At the DD-r²SCANH level, As_Ga in IGZO (R3m) (1/4 substitution) shows a computed widest band gap in the vicinity of the Fermi level of 2.472 eV and a computed gap between the highest occupied and lowest unoccupied levels of 2.472 eV. In experiments on undoped InGaZnO4 (R-3m), the band gap is 3.5 eV (single crystal).
According to HSE06, a film with its surfaces parallel to the (10-10) planes of FePt2 (thickness ≈ 13 Å, Mn substituted for the outermost Fe) has a net magnetic moment μ of 1.50 Bohr magnetons per atom.
At the HSE06 level, the (100) surface of K2NiF4-type Ca2SiO4 (I4/mmm) (5.3 Å film) shows an electron affinity (EA) of 1.53 eV.
According to OFR2, Ta3V8Au (P3m1) (remark: doubtful: it includes the strain energy of another functional's geometry) has a formation energy from the elements of -0.04 eV/atom.
At the r²SCAN level, Cs_K in a sheet of KOsOCl4 (1/4 substitution) shows a workfunction of 6.76 eV.
At the HSE06 level, Mo_i^0 in potassium dithiomolybdate (C2/c) (supercell size: 28 atoms) shows a displacement d_max of the most displaced host atom of 1.522 angstrom.
According to r²SCAN, the Ba2Sr2Zn (110) surface (I4/mmm) (d_slab = 8.7 Å) has an electronic density of states near the Fermi level (within about 0.2 eV) of 1.233 states/eV per atom.
According to PET-MAD-S 1.6+D3(BJ) (machine-learned potential), BiSb3Se8 (P1) has a mean atomic volume of 28.4 Å3/atom.
According to r²SCAN, V_Sn^0 (next to 4 Ge) in SnGe3 (C2/m) (supercell size: 32 atoms, chemical potential limit: Sn-rich) has a defect formation energy of 2.77 eV.
According to r²SCAN+SOC, the Au2Cu3InSn6 (10-10) surface (P-3m1) (d_slab = 11.2 Å) (remark: doubtful: it includes the strain energy of another functional's geometry) has a γ_surf of 0.59 J/m².
According to r²SCAN, Bi_In in zinc-blende indium(III) phosphide (F-43m) (1/16 substitution) has an energy of substitution of 2.04 eV.
At the WC level, the Y2ScZn (110) surface (P4mm) (d_slab = 4.8 Å) shows a workfunction of 2.39 eV.
At the r²SCAN+rVV10 level, CrPO5 (Cc) shows a highest spin magnetic moment among all atomic sites of 0.886 Bohr magnetons.
At the HSEsol level, Pb3ZnSTe3 (Amm2) shows a computed bandgap of 1.11 eV.
According to PBEsol, Co5Pt4 (I4/mmm) (remark: without LO-TO splitting) has a highest phonon wavenumber at q = 0 (without LO–TO splitting) of 263 cm-1.
At the r²SCAN level, the HfZr2Ti2N5 (110) surface (I4mm) (d_slab = 8.9 Å) (remark: doubtful: it includes the strain energy of another functional's geometry) shows a γ_surf of 1.48 J/m².
At the PBEsol level, Al_Cd in K2NaCdF6 (I4/m) (1/4 substitution) shows an energy of substitution of -8.65 eV.
According to rVV10, a two-dimensional (2D) nanosheet of HfSnPtS6 (P312) (1-layer slab) has a computed lowest direct bandgap of 1.629 eV.
At the PBEsol level, a film with its surfaces parallel to the (110) planes of vanadium dioxide (~13 Å thick) shows an electronic density of states near the Fermi level (within about 0.2 eV) of 0.371 states/eV per atom, an electron spin polarization in an energy window around E_F of 86.76 % and a highest spin magnetic moment among all atomic sites of 1.006 Bohr magnetons.
According to HSE06, Cd substituting for Ag in RbAgHgSe2 (C2/m) (1 in 6) has a computed widest band gap in the vicinity of the Fermi level of 0.768 eV and a computed gap between the highest occupied and lowest unoccupied levels of 0.000 eV.
At the HISS level, the Zr2RuZn (110) surface (P4/mmm) (d_slab = 9.2 Å) shows a workfunction of 4.22 eV.
According to PET-OMAD-S (machine-learned potential), Mg3ZnW4N8 (C2/m) has a polycrystalline transverse sound velocity of 4.018 km/s and a θ_D from the mean sound velocity of 621.5 K.
At the N12 level, Ir4P5N3 (P1) shows a ΔH_mix relative to IrN2 (P21/c) and IrP2 (P21/c) of 98.62 meV atom⁻¹.
At the r²SCAN level, Ba2MgAl2As4 (C2/m) shows a formation energy from the elements of -1.00 eV/atom.